Ag2ZnSiS2Se2 in C2 was studied in HSE06, where its mean distance from Se to its 4 nearest neighbours equals 2.531 Å.

ordered TaPTe0.25Se0.75 in C2 was studied in r2SCAN, where its mean distance from Se to its 4 nearest neighbours equals 2.756 Å and its mean distance from Te to its 4 nearest neighbours equals 2.838 Å.

Ag2ZnSiS2TeSe in Cm was studied in r2SCAN, where its mean distance from Se to its 4 nearest neighbours equals 2.521 Å and its mean distance from Te to its 4 nearest neighbours equals 2.686 Å.

ordered Cu2SiS2Te0.5Se0.5 in Cm was studied in HSE06, where its mean distance from Se to its 4 nearest neighbours equals 2.478 Å and its mean distance from Te to its 4 nearest neighbours equals 2.575 Å.

ordered Cd0.5Hg0.5Se0.5S0.25Te0.25 in Pm was studied in r2SCAN, where its mean distance from Se to its 4 nearest neighbours equals 2.679 Å and its mean distance from S to its 4 nearest neighbours equals 2.591 Å.

ordered TaPTe0.75Se0.25 in C2 was studied in r2SCAN, where its mean distance from Se to its 4 nearest neighbours equals 2.830 Å and its mean distance from Te to its 4 nearest neighbours equals 2.897 Å.

Within r2SCAN, Be2Zn2Se3S in Cm is found to have a mean distance from Se to its 4 nearest neighbours of 2.335 Å and a mean distance from S to its 4 nearest neighbours of 2.264 Å.

Within r2SCAN, Cd5MgS4TeSe in Pm is found to have a mean distance from Se to its 4 nearest neighbours of 2.624 Å and a mean distance from Te to its 4 nearest neighbours of 2.784 Å.

MgCu2GeTe3Se in Cm was studied in r2SCAN, where its mean distance from Se to its 4 nearest neighbours equals 2.473 Å and its mean distance from Te to its 4 nearest neighbours equals 2.644 Å.

Within HSE06, Li2SiSe2S in Cc is found to have a mean distance from Se to its 4 nearest neighbours of 2.486 Å and a mean distance from S to its 4 nearest neighbours of 2.329 Å.

Within r2SCAN, Cu2HgSnSeS2Te in Cm is found to have a mean distance from Se to its 4 nearest neighbours of 2.531 Å and a mean distance from S to its 4 nearest neighbours of 2.437 Å.

Li3SbSe2S2 in Fmm2 was studied in HSE06, where its mean distance from Se to its 4 nearest neighbours equals 2.538 Å.

AgZn2AlSe3S in Cm was studied in r2SCAN, where its mean distance from Se to its 4 nearest neighbours equals 2.489 Å and its mean distance from S to its 4 nearest neighbours equals 2.376 Å.

BeZnTeSe in Pmc21 was studied in r2SCAN, where its mean distance from Se to its 4 nearest neighbours equals 2.386 Å.

Within r2SCAN, CuGaTeSe in Cc is found to have a mean distance from Se to its 4 nearest neighbours of 2.439 Å and a mean distance from Te to its 4 nearest neighbours of 2.596 Å.

Within r2SCAN, MgBe2ZnSe2S2 in P2 is found to have a mean distance from Se to its 4 nearest neighbours of 2.362 Å and a mean distance from S to its 4 nearest neighbours of 2.278 Å.